{"formula": "amorphous In-Ga-Zn-O (In:Ga:Zn = 2:3:1)", "case": "Ga atom (bonded to 4 O; 2.69 Å from the defect) at interstitial H (charge -1; as H on metal; nearest metals Ga at 1.5 Å, Ga at 2.5 Å, Ga at 2.7 Å, In at 2.9 Å and In at 3.2 Å)", "xc": "HSE06 on r2SCAN geometries", "remark": "such values missed their lab check; a learned potential made the glass; usually not the lowest form at this charge", "⁷¹Ga C_Q [MHz]": 8.9}
{"formula": "second intermediate in the aqueous cleavage of the Si-Ge bond of SiH3-GeH3 (a cluster model of SiGe) by F⁻ with NH4⁺", "case": "3 further explicit waters, etchant at 1 mol/L, its parts already together, associative path; at this point: with the bond broken and a new group on the center", "xc": "ωB97M-V/SMD//B3LYP-D4", "Wiberg index of the scissile Si–Ge bond to the leaving group": 0.07, "charge of the central Si in Knizia's intrinsic atomic orbital scheme [e]": 1.01, "partial charge on the leaving germanium from intrinsic atomic orbital analysis [e]": -0.32, "WBI(Si–F, new bond)": 0.54}
{"formula": "reaction Mo(CH3C(CH2)(CH3)N)((CH3)3CN)(N(CH3)2)2* → Mo((CH3)3CN)(N(CH3)2)2* + CH3C(CH2)(CH3)N* on Mo/N-terminated β-Mo2N(001)", "xc": "harmonic transition-state theory on rev-vdW-DF2", "remark": "this method missed its lab check on barriers", "base-10 logarithm of the forward reaction rate constant in s⁻¹ at 200 °C": 0.2, "base-10 logarithm of the forward reaction rate constant in s⁻¹ at 300 °C": 2.4, "base-10 logarithm of the forward reaction rate constant in s⁻¹ at 400 °C": 4.0, "300 °C reverse rate constant per site at unit coverages, log10(k/s⁻¹)": 1.0}
{"formula": "ZrHfO4", "sg": "Pc", "case": "Ta–La defect pair (Ta(Hf)–La(Hf)), atomically ordered alloy, global-minimum geometry for each charge state q", "xc": "hybrid DFT (HSE06)", "remark": "the supercell may bias an open shell's anisotropy; not checked against measurements", "defect level E(0/-1) − Ev, hydrostatic strain with ΔV/V₀ = -1.5% [eV]": 4.903, "defect level E(0/-1) − Ev, hydrostatic strain with ΔV/V₀ = +1.5% [eV]": 4.811, "Fermi level above EV at which the stable charge state changes between 0 and -1, with -2% biaxial strain in the (001) plane [eV]": 4.873, "Fermi level above EV at which the stable charge state changes between 0 and -1, with +2% biaxial strain in the (001) plane [eV]": 4.868, "defect level E(0/-1) − Ev, uniaxially stressed along [100] to -1% strain [eV]": 4.822, "defect level E(0/-1) − Ev, uniaxially stressed along [100] to +1% strain [eV]": 4.881}
{"formula": "HfN", "sg": "Fm-3m", "case": "Ge substituting for Hf", "xc": "DFT (r2SCAN)", "partial charge on germanium from Bader analysis [e]": 1.08, "Ge site moment, m(Ge) [μB]": 0, "trace of the relaxation volume tensor [Å^3]": 2.5, "shortest Ge-N interatomic distance [angstrom]": 2.29}
{"formula": "interstitial hydrogen near the interface between amorphous HfO2 and the underlying amorphous SiO2", "case": "0.1 Å from interface 1 in a-HfO2, bonded to 1 O for q = +1 and to 1 Si for q = -1", "xc": "DFT (r2SCAN)", "remark": "one site in one model; a metastable level in HSE06; the H stays a proton, with its electrons on the stack's own atoms; the same calculation in HSE06 missed its lab check", "thermodynamic charge-state transition energy (+1/0) measured from the valence band top of amorphous HfO2 [eV]": 4.12}
{"formula": "In atom inserted into amorphous Ta3N5", "case": "EF = (E_VBM + E_CBM)/2", "xc": "HSE06 on r2SCAN geometries", "remark": "not checked against measurements; a learned potential made the glass", "equilibrium charge state [e]": 3}
{"formula": "clean Cu(111)", "case": "C atom (bonded to H, 2 C and Ru; one of 2 alike) of intact adsorbed tricarbonyl(1,3-cyclohexadiene)ruthenium, surface coverage 1.14 nm⁻²", "xc": "r2SCAN+rVV10", "remark": "partly dissociated, with a bond stretched by over 18%; at best metastable, as a reacted form is lower", "C–H bond length [angstrom]": 1.08, "shortest C-C bond distance [angstrom]": 1.40, "largest bonded C–C distance [angstrom]": 1.51, "C–Ru bond length [angstrom]": 2.30, "height along the surface normal, measured from the adsorbate-free slab's topmost heavy atom [angstrom]": 3.9}
{"formula": "solid C9H27Ge3P (SMILES [CH3][Ge]([CH3])([CH3])[P]([Ge]([CH3])([CH3])[CH3])[Ge]([CH3])([CH3])[CH3])", "case": "hypothetical molecular crystal built by substitution into the Si analogue's structure, P21/c, 4 f.u. per primitive cell", "xc": "rev-vdW-DF2", "remark": "this method missed its lab check on differences between like compounds; probably too high, as the crystal has no thermal expansion or disorder", "ΔS_subl (T = 298 K, P = 1 bar) [J/(mol K)]": 209}
{"formula": "the reaction HI* → H* + I* on Al/Cu-terminated θ-CuAl2(101)", "xc": "optB88-vdW//rev-vdW-DF2", "remark": "not checked against measurements", "reaction energy with each species adsorbed separately [eV]": -1.67}
{"formula": "low quartz (SiO2)", "case": "Sn–Sn defect pair (Sn(Si)–Sn(Si)), q = -1, S = 1/2, approximately C1 symmetry", "xc": "DD-PBE0 on HSE06 geometries", "remark": "a lower, rearranged state exists", "spin population summed over all O atoms [electrons]": 0.61, "spin population summed over all Si atoms [electrons]": 0.01, "spin population summed over all Sn atoms [electrons]": 0.38}
{"formula": "aqueous Si(GeH3)(OH)2-GeH3 + OH⁻ reaction (Si–Ge cleavage, SiGe cluster model)", "case": "associative pathway, 4 additional explicit waters, etchant concentration 1 mol/L", "xc": "r2SCAN-D4/SMD//B3LYP-D4", "remark": "this method missed its lab check; ωB97M-V's barriers for Ge and SiGe are far above those from measured etch rates", "overall free-energy barrier ΔG‡ (25 °C, largest climb from the reactants or any earlier minimum) [kJ/mol]": 57.3, "log10 of the pseudo-first-order Eyring rate constant per bond in s⁻¹ at 25 °C and 1 mol/L etchant": 2.8}
{"formula": "amorphous Ga2O3", "case": "O atom (bonded to 3 Ga at 1.87 to 1.91 Å) (the higher in coupling of 2 such), defect-free, quenched sample 5", "xc": "r2SCAN with semicore states", "remark": "such values missed their lab check; a learned potential made the glass", "C_Q(¹⁷O) [MHz]": 5.84}
{"formula": "amorphous In-Ga-Zn-O (In:Ga:Zn = 2:1:2)", "case": "H atom (of a hydroxyl; nearest O at 0.974 and 2.15 Å; its O has Zn at 1.97 Å (which has 4 O), In at 2.10 Å (5 O)) at an O vacancy holding two H (charge +2; as one H on metal and a hydroxyl; the missing O was bonded to 3 In and 1 Zn; nearest metals Zn at 1.9 Å, In at 2.1 Å, In at 2.2 Å, Ga at 3.7 Å and In at 3.8 Å)", "xc": "HSE06 on r2SCAN geometries", "remark": "such values missed their lab check, which had only other elements; a learned potential made the glass", "²H quadrupole coupling constant C_Q [MHz]": 0.275, "ηQ": 0.07}
{"formula": "(001)-oriented AuCu surface", "sg": "P4/mmm", "case": "L1₀, relaxed 1×1 slab of 17.9 Å, cleavage across a 1.79 Å interlayer gap, Cu and Au surfaces, Cu-terminated surface: top-layer Cu site", "xc": "DFT (r2SCAN)", "outward displacement from the ideal bulk position [angstrom]": -0.08, "in-plane shift Δr∥ from the bulk lattice site [angstrom]": 0.00, "Bader charge [e]": 0.19, "shortest Cu-Au interatomic distance [angstrom]": 2.638}
{"formula": "gaseous SeMe(vinyl)", "case": "name: methyl(vinyl)selenium", "xc": "binary-encounter-Bethe (BEB) theory on G0W0 levels//ωB97X-D3(BJ)", "remark": "this method missed its lab check", "maximum total electron ionization cross section σ_max [Å²]": 13.0}
{"formula": "shorted metal-ferroelectric-metal structure of Pca2_1 Hf0.5Zr0.5O2(001) with Ti-terminated TiN(111) as top and bottom electrodes", "case": "8 cation planes thick, ordered alloy, rock-salt TiN strained to fit the film, single domain, polarization counted from cubic fluorite, with Sn in place of all the outermost cations at its top interface, polarized away from the top interface", "xc": "PBEsol with a finer k-mesh on r2SCAN+rVV10 geometries", "remark": "the same calculation in HSE06 missed its lab check; an interface reacted; the film became distorted at an interface", "Schottky barrier for electrons ΦBn (P away from the contact) [eV]": 2.34, "electron barrier Φe at the interface with positive bound polarization charge [eV]": 0.52, "hole barrier Φh at the interface with negative bound polarization charge [eV]": 1.67, "Φp (P pointing toward the interface) [eV]": 3.50}
{"formula": "cubic zinc-blende AlN with 25% of the cations substituted by Mg and 25% by Hf", "case": "fully relaxed Al24Mg12Hf12N48 supercell, one special quasi-random structure", "xc": "HSE06 on r2SCAN+rVV10 geometries", "remark": "not checked against measurements", "valence band top measured from that of the wurtzite phase, using anion alignment [eV]": -0.31, "conduction band edge position relative to the wurtzite conduction band edge, aligned at the anions [eV]": -0.88}
{"formula": "interstitial oxygen near the interface between amorphous HfO2 and the underlying amorphous In2O3", "case": "2.5 Å from interface 1 in a-HfO2, coordinated by 2 Hf and 1 O in the +2 charge state and by 3 Hf in the -2 charge state", "xc": "hybrid DFT (HSE06)", "remark": "one site in one model; a metastable level; its depth differs with its charge; this method missed its lab check; includes rebonding", "configuration coordinate displacement ΔQ for the +2/+1 transition [amu^½ Å]": 19.3}
{"formula": "Al(CH3)2Cl2* fragmentation step giving Al(CH3)Cl2* + CH3* on a RuAl(110) slab with an Al/Ru mixed termination", "xc": "optB88-vdW//rev-vdW-DF2", "remark": "this method puts whole depositions too far uphill; a bond is so stretched that an adsorbate may be little more than its pieces", "reaction energy with each species adsorbed separately [eV]": -0.51}
{"formula": "amorphous In3GaZn2O8 with an amorphous HfO2 overlayer", "case": "O atom (bonded to 1 H at 0.96 Å and 3 Hf at 2.12 to 2.73 Å; bonded to the added H; 1.6 Å into the amorphous HfO2 from the interface) at interstitial H (charge +1; 0.7 Å into the amorphous HfO2 from the interface) in a stack", "xc": "HSE06 ΔSCF", "remark": "atoms' shifts narrowly missed their lab check; one small model of the interface", "O 1s BE shift vs. the same atom without the defect [eV]": 2.40}
{"formula": "cubic Y2O3", "sg": "Ia-3", "case": "Sb substituting for Y, charge +1, spin 1/2, on the Y site with 6 O at a mean 2.28 Å, about C3 symmetry, nucleus: Y with 6 O at 2.24 to 2.33 Å, 4.01 Å from the atom with the most spin, mean of 3 alike", "xc": "r2SCAN on HSE06 geometries", "remark": "this charge is never the stable one; the isotropic part lacks core polarization", "⁸⁹Y isotropic hyperfine coupling constant [MHz]": -2.29, "A_dip(⁸⁹Y) (A∥ = A_iso + 2A_dip) [MHz]": -0.35}
{"formula": "the reaction Ni(iPr-amd)2(g) + Si2H6(g) → NiSi2(s) + 6 C2H2(g) + 4 HCN(g) + 12 H2(g)", "case": "iPr-amd: N,N'-diisopropylacetamidinate", "xc": "ωB97M(2) with measured sublimation enthalpies and rev-vdW-DF2's formation energy of the solid", "remark": "the same calculation in ωB97M-V missed its lab check", "ΔHr at 298 K [eV]": 19.90}
{"formula": "Al2Pt", "sg": "Fm-3m", "case": "Sb diffusion by exchange with a vacancy, substitutional on the Al site, paired with V_Al", "xc": "optB86b-vdW on r2SCAN geometries", "remark": "not checked against measurements; activation energies built on it missed their lab check", "migration energy for three-dimensional diffusion [eV]": 1.20, "highest saddle-point energy for solute jumps, relative to the most stable solute–vacancy pair [eV]": 1.20}
{"formula": "amorphous InGaO_x (In/Ga = 2/1)", "case": "O atom (bonded to 2 In and 2 Ga; 3.59 Å from the defect) at an O vacancy (charge +2; the missing O was bonded to 2 In and 2 Ga; nearest metals In at 2.1 Å, Ga at 2.2 Å, In at 2.2 Å, Ga at 2.5 Å and Ga at 3.7 Å)", "xc": "DFT (r2SCAN)", "remark": "such values missed their lab check; a learned potential made the glass", "C_Q(¹⁷O) [MHz]": 4.12, "ηQ": 0.77}
{"formula": "sinoite (Si2N2O)", "case": "B–Al defect pair (B(Si)–Al(Si)), lowest-energy configuration for each charge state", "xc": "hybrid DFT (HSE06)", "remark": "the supercell may bias an open shell's anisotropy; not checked against measurements", "dE_f/dε for biaxial strain in the (001) plane, tension positive, q = 0 [meV/%]": 58, "slope of defect formation energy vs. axial tensile strain, uniaxial stress in the [100] direction, q = 0 [meV/%]": 18}
{"formula": "monoclinic ZrO2", "sg": "P21/c", "case": "Al on Zr's site next to Hf on Zr's site, charge 0, spin 1/2, about C1 symmetry, nucleus: Zr with 7 O at 2.05 to 2.32 Å, 2.32 Å from the atom with the most spin", "xc": "hybrid DFT (HSE06)", "remark": "a lower, rearranged state exists; the isotropic part is numerically unsure by about 3 MHz; the isotropic part lacks core polarization", "⁹¹Zr Fermi contact term A_iso [MHz]": 8.53}
{"formula": "stepped Pt(100) surface with a single In adatom at a close-packed step", "xc": "r2SCAN+rVV10", "remark": "the program warned about an electronic state", "adatom energy at the step bottom relative to the terrace [eV]": -0.255}
{"formula": "abstraction reaction Ga(C2H5)3 + NH2 → Ga(C2H4)(C2H5)2 + NH3 in the gas phase", "xc": "PW6B95-D3(BJ)//ωB97X-D3(BJ)", "remark": "the same calculation in ωB97M-V missed its lab check on activation energies", "298 K activation enthalpy for the doublet channel measured from the separated-reactant asymptote [kJ/mol]": -64.9}
{"formula": "gaseous NiF(dmamp)", "case": "name: (1-dimethylamino-2-methyl-2-propoxo)fluoronickel", "xc": "G0W0@ωB97X-D3(BJ)//ωB97X-D3(BJ)", "remark": "not checked against measurements", "negative of the energy of occupied level 43 relative to vacuum, counted from the highest, degenerate levels grouped [eV]": 23.8, "negative of the energy of occupied level 44 relative to vacuum, counted from the highest, degenerate levels grouped [eV]": 24.7, "negative of the energy of occupied level 45 relative to vacuum, counted from the highest, degenerate levels grouped [eV]": 29.2, "negative of the energy of occupied level 46 relative to vacuum, counted from the highest, degenerate levels grouped [eV]": 29.9, "negative of the energy of occupied level 47 relative to vacuum, counted from the highest, degenerate levels grouped [eV]": 30.1, "negative of the energy of occupied level 48 relative to vacuum, counted from the highest, degenerate levels grouped [eV]": 33.4}
{"formula": "H + Ti(CH3)Cl3 → H2 + Ti(CH2)Cl3 (abstraction, gas phase)", "xc": "ωB97X-D3(BJ)", "activation entropy at 298 K and 1 bar relative to the separated reactants on the doublet surface [J/(mol K)]": -86.4, "ZPE correction to the doublet barrier height measured from the isolated reactants [kJ/mol]": -6.6}
{"formula": "wurtzite GaN", "case": "Sn–Fe defect pair (Sn(Ga)–Fe(Ga)), charge +1, spin 5/2, about Cs symmetry, nucleus: Ga with 4 N at 1.92 to 1.97 Å, 3.23 Å from the atom with the most spin, mean of 2 alike", "xc": "PBEsol on HSE06 geometries", "remark": "the isotropic part lacks core polarization", "isotropic hf interaction constant a of ⁶⁹Ga [MHz]": 11.2, "⁶⁹Ga anisotropic hyperfine parameter b (A∥ = a + 2b) [MHz]": 1.33}